Calculated properties

| Formula | Space group | Case | Theory | Remark | Result |
|---|---|---|---|---|---|
| GaSCl | P2₁/m | - | rSCAN | - | theoretical Eg 3.21 eV |
| CdScS2 | R-3m | - | hybrid DFT (HSE06) | - | elastic constant C13 18.49 GPa; elastic constant C33 65.87 GPa; elastic constant C44 6.91 GPa; polycrystalline Poisson's ratio ν (Hill average) 0.325; longitudinal sound speed in the polycrystalline material 3.894 km/s; shear sound speed (polycrystalline) 1.983 km/s |
| Ti₃GaB | Cmcm | - | DFT (PBEsol) | - | density of electronic states g(E) within roughly 0.4 eV on either side of the Fermi level 0.794 states/eV per atom; shear modulus (VRH average) 78.18 GPa; VRH Young's modulus 196.9 GPa; max. Γ phonon freq. (computed cell) 629.3 cm-1; polycrystalline Poisson's ratio ν (Hill average) 0.259; longitudinal sound speed in the polycrystalline material 6.822 km/s |
| Ca₃Zn | P-6m2 | - | hybrid DFT (HSE06) | - | elastic constant C33 40.29 GPa; elastic constant C44 9.41 GPa; polycrystalline Poisson's ratio ν (Hill average) 0.362; longitudinal sound speed in the polycrystalline material 3.626 km/s; shear sound speed (polycrystalline) 1.688 km/s; Debye temperature from elastic constants 169.6 K |
| Cu2CdSnSe3S | Cm | - | DFT (r2SCAN) | without LO-TO splitting | highest Γ-point phonon frequency 310 cm-1 |
| MnPd₂PtO₆ | Cmmm | - | PBEsol+SOC | - | density of electronic states g(E) within roughly 0.2 eV on either side of the Fermi level 0.405 states/eV per atom; highest spin magnetic moment among all atomic sites 4.061 μB; magnitude of the largest atomic orbital magnetic moment 0.015 μB |
| InAl₂As₃ | Imm2 | under 2 GPa pressure | DFT (PBEsol) | - | minimum optical phonon frequency ω_min at the Γ point (imaginary modes negative) 62.23 cm-1; average κL at room temperature 19.43 W/m·K; average κL at room temperature (isotopically pure) 19.46 W/m·K |
| Cs2MgPbSe4 | I-42m | - | DFT (PBEsol) | - | volume per atom 32.4 Å³/atom |
| BaMgPF | P4/nmm | same cell size and shape as BaMgAsF | DFT (r2SCAN) | - | average nearest-neighbor distance 2.648 Å; average of the 4 shortest interatomic distances from the P site 2.627 Å |
| HfAuCu₄ | F-43m | (001) plane strained biaxially by +2%, remaining dimensions unchanged | hybrid DFT (HSE06) | - | density of electronic states g(E) within roughly 0.2 eV on either side of the Fermi level 0.389 states/eV per atom; total energy per atom referenced to zero strain 11.41 meV atom⁻¹; mean biaxial stress (tension positive) 6.253 GPa |
| YAgSSe | Cmm2 | - | PET-OMat-S (machine-learned potential) | - | shear modulus (VRH average) 28.69 GPa; VRH Young's modulus 73.83 GPa; polycrystalline Poisson's ratio ν (Hill average) 0.287; longitudinal sound speed in the polycrystalline material 4.188 km/s; shear sound speed (polycrystalline) 2.290 km/s; Debye temperature from elastic constants 265.9 K |
| ZrTiZn₄ | F-43m | - | DFT (PBEsol) | - | magnetic moment 0.33 Bohr magnetons per atom |